formula, space group, system, functional, remark, result
Ge₃Si₆Sn, I4̄m2, -, MGGAC, -, electron effective mass 0.28 m_e
CGaNbZr, P3̄m1, -, r²SCAN, -, density of states within about 0.2 eV of the Fermi level 0.289 states/eV per atom
Hf₃PtZn₂, P3̄m1, -, HSE06, -, formation energy -0.42 eV/atom
Y2Fe2CSi2, C2/m, at 1.5 GPa, PET-OMat-S (machine-learned potential), -, volume 15.2 Å³/atom
In3GaSb2As2, P3m1, -, vdW-DF, -, formation energy -0.16 eV/atom
2H-NbSe₂, -, under biaxial strain of +3% in the (0001) plane, rVV10, without LO-TO splitting, highest zone-center phonon 256 cm-1
ZnAl4Sb4S, R3m, +1.12% shear strain between [0001] and [1-100], HSE06, without LO-TO splitting, highest zone-center phonon 441 cm-1
Ba₂La₄O₇S, R3m, "+4.5% equibiaxial strain in (0001), other strain components zero", HSE06, -, mean distance to the nearest neighbour 2.484 Å; shortest distance from La to its first shell of neighbours 2.397 Å; longest distance from La to its first shell of neighbours 2.745 Å
CuNaSe, P6₃/mmc, -, PET-OMat-S (machine-learned potential), -, lowest optical phonon at the zone centre (negative if imaginary) 44.27 cm⁻¹
Si₇Sn, Amm2, +1.5% uniaxial strain parallel to [001], PBEsol, without LO-TO splitting, highest zone-center phonon 482 cm-1
Ag₂S₃SeSiSr, P1, -, PBEsol, -, formation energy -0.85 eV/atom
solid hydrogen peroxide (HO), -, P = 4 GPa, r2SCAN+D3(BJ), -, lowest optical phonon at the zone centre (negative if imaginary) 118.7 cm⁻¹
Br₅ClNa₂V₂, Amm2, -, HSE06, not the ground state; doubtful: two programs disagree under PBEsol, largest spin moment on one atom 2.640 μB
GeHf₂O₈Zr, I4̄2m, -, r²SCAN, -, volume 10.9 Å³/atom
N₂SrTi, R3̄m, -, PET-OMAD-S (machine-learned potential), -, shear modulus (Hill average) 109.7 GPa; Young's modulus (Hill average) 269.5 GPa; elastic constant C11 282.9 GPa; elastic constant C12 100.9 GPa; elastic constant C13 88.90 GPa; elastic constant C33 371.2 GPa
Ti2SiGeO8, I-4m2, -, PBEsol, -, formation energy -2.58 eV/atom
AlAs₂Ga₂InSb₂, Cm, -, HSE06, -, electron effective mass 0.06 m_e
HfMg₂OS₃, Cm, -, r²SCAN, -, static dielectric constant 11.8
NaAl2S3I, Cm, -0.75% biaxial strain in the (001) plane, HSE06, -, theoretical smallest direct gap 3.500 eV
Al₄RhW₃, Cmmm, -, BEEF-vdW, -, formation energy -0.16 eV/atom
AsIn₆P₅, C222, -, PET-MAD-S 1.6 (machine-learned potential), -, bulk modulus 63 GPa
Cr₃MoNb₂, R3̄m, -, r2SCAN+SOC, -, volume 14.6 Å³/atom
V6RhSi, Pm-3, -, PET-OMat-S (machine-learned potential), -, volume 13.3 Å³/atom
Al₂Au₂InNiTi₃, Amm2, -, PBEsol, -, bulk modulus 141 GPa